Within r²SCAN, Pb2CdUO6 (P2_1/c, No. 14) is found to have an average Bader volume of Pb of 21.3 Å3, an average Bader volume of Cd of 14.5 Å3, an average Bader volume of U of 14.0 Å3 and an average Bader volume of O of 13.8 Å3.
Within r2SCAN+rVV10, C8H24MnN2Se10Sn4 (I-4) is found to have an average Bader volume of N of 7.3 Å3, an average Bader volume of H of 6.3 Å3, an average Bader volume of Mn of 15.8 Å3, an average Bader volume of Sn of 21.0 Å3, an average Bader volume of C of 9.3 Å3 and an average Bader volume of Se of 39.9 Å3.
Within r²SCAN, Mg2Au4ZnIn (R-3m, No. 166) is found to have an average Bader volume of Mg of 5.6 Å3, an average Bader volume of Au of 24.8 Å3, an average Bader volume of Zn of 12.3 Å3 and an average Bader volume of In of 17.6 Å3.
Within r2SCAN+rVV10, Sr2AgAuBi2 (P-6m2) is found to have an average Bader volume of Sr of 20.5 Å3, an average Bader volume of Ag of 27.0 Å3, an average Bader volume of Au of 31.2 Å3 and an average Bader volume of Bi of 38.6 Å3.